Within PBEsol, Sr2AlTaO6 in P4/mmm (remark: doubtful) is found to have a directional harmonic mean hole mass ⟨1/mh*⟩⁻¹ of 1.219 m₀.